Computed values

According to r²SCAN, P42/nmc-phase HfO2 (tetragonal) (polar-phase (101) in-plane lattice, ε_∥ = +1%, this phase in its lowest-energy epitaxial orientation) (remark: not checked against measurements) has a pseudocubic short-axis length of 5.058 Å, an intermediate pseudocubic lattice parameter of 5.080 Å and a longest pseudocubic lattice constant of 5.210 Å.
According to r²SCAN+rVV10, Hf0.5Zr0.5O2 with the monoclinic P21/c structure, Eu acceptors on 18.8% of the cation sublattice, O-site vacancies (4.69%) providing charge compensation (stress-free, Hf13Zr13Eu6O61 SQS supercell, one configuration) (remark: not checked against measurements) has a pseudocubic short-axis length of 5.206 Å, an intermediate pseudocubic lattice parameter of 5.231 Å and a longest pseudocubic lattice constant of 5.343 Å.
At the r²SCAN level, tetragonal HfO2 in P42/nmc with La at 12.5% and Ge at 6.25% of the cation sites and O vacancies at 3.12% of the O sites for charge neutrality (stress-free, Hf26La4Ge2O62 SQS supercell, one configuration) (remark: not checked against measurements; the tetragonal cell is distorted, and is tetragonal only on average) shows a pseudocubic short-axis length of 5.146 Å, an intermediate pseudocubic lattice parameter of 5.158 Å and a longest pseudocubic lattice constant of 5.197 Å.
At the LDA level, monoclinic ZrO2 (P21/c) alloyed with Sc and Nb at 6.25% and 6.25% of the metal sites, respectively (stress-free, Zr28Sc2Nb2O64 SQS supercell, one configuration) (remark: not checked against measurements) shows a pseudocubic short-axis length of 5.068 Å, an intermediate pseudocubic lattice parameter of 5.166 Å and a longest pseudocubic lattice constant of 5.225 Å.
At the LDA level, Hf0.5Zr0.5O2 with the monoclinic P21/c structure, Ba acceptors on 3.12% of the cation sublattice, O-site vacancies (1.56%) providing charge compensation (epitaxially strained to the (111) plane of the polar phase at +2% biaxial strain, in its own lowest-energy orientation, single Zr16Hf15BaO63 SQS) (remark: not checked against measurements) shows a pseudocubic short-axis length of 4.917 Å, an intermediate pseudocubic lattice parameter of 5.081 Å and a longest pseudocubic lattice constant of 5.289 Å.
According to r²SCAN+rVV10, antipolar orthorhombic (Pbca) ZrO2 with Ge on 12.5% of the cation sites, with the dopants filling adjacent cation planes in turn, normal to the polar phase's b axis (stress-free, Zr28Ge4O64 cell) (remark: not checked against measurements) has a pseudocubic short-axis length of 5.002 Å, an intermediate pseudocubic lattice parameter of 5.062 Å and a longest pseudocubic lattice constant of 5.226 Å.
At the PBEsol level, Hf0.5Zr0.5O2 with the monoclinic P21/c structure, Lu acceptors on 6.25% of the cation sublattice, O-site vacancies (1.56%) providing charge compensation (epitaxially strained to the (111) plane of the polar phase at +2% biaxial strain, in its own lowest-energy orientation, single Hf15Zr15Lu2O63 SQS) (remark: not checked against measurements) shows a pseudocubic short-axis length of 4.966 Å, an intermediate pseudocubic lattice parameter of 5.124 Å and a longest pseudocubic lattice constant of 5.317 Å.
According to LDA, tetragonal (P42/nmc) HfO2 with Ti on 18.8% of the cation sites (stress-free, one quasi-random Hf26Ti6O64 cell) (remark: not checked against measurements; the tetragonal cell is distorted, and is tetragonal only on average) has a pseudocubic short-axis length of 4.969 Å, an intermediate pseudocubic lattice parameter of 4.980 Å and a longest pseudocubic lattice constant of 5.135 Å.
According to HSE06, tetragonal (P42/nmc) HfO2 with N on 3.12% of the anion sites and compensating vacancies on 1.56% of the O sites (stress-free, Hf32O61N2 cell) (remark: not checked against measurements; the tetragonal cell is distorted, and is tetragonal only on average) has a pseudocubic short-axis length of 5.068 Å, an intermediate pseudocubic lattice parameter of 5.085 Å and a longest pseudocubic lattice constant of 5.169 Å.
At the r²SCAN level, P42/nmc-phase Hf0.5Zr0.5O2 whose cation sites are 3.12% Mg and whose O sites are 1.56% vacant, the vacancies compensating the dopant (epitaxially strained to the (001) plane of the polar phase at -2% biaxial strain, in its own lowest-energy orientation, single Zr16Hf15MgO63 SQS) (remark: not checked against measurements; the tetragonal cell has distorted in this method) shows a pseudocubic short-axis length of 4.948 Å, an intermediate pseudocubic lattice parameter of 5.153 Å and a longest pseudocubic lattice constant of 5.229 Å.
According to PBEsol, monoclinic (P21/c) HfO2 where Y occupies 6.25% of the cation sites and F occupies 3.12% of the anion sites (stress-free, Hf30Y2O62F2 SQS supercell, one configuration) (remark: not checked against measurements) has a pseudocubic short-axis length of 5.125 Å, an intermediate pseudocubic lattice parameter of 5.185 Å and a longest pseudocubic lattice constant of 5.296 Å.
According to r²SCAN, tetragonal (P42/nmc) HfO2 with Y on 6.25% of the cation sites, Si on 3.12% of the cation sites and compensating vacancies on 1.56% of the O sites (stress-free, one quasi-random Hf29Y2SiO63 cell) (remark: not checked against measurements; the tetragonal cell is distorted, and is tetragonal only on average; the atoms moved further after the cell was relaxed, which leaves some stress) has a pseudocubic short-axis length of 5.078 Å, an intermediate pseudocubic lattice parameter of 5.078 Å and a longest pseudocubic lattice constant of 5.171 Å.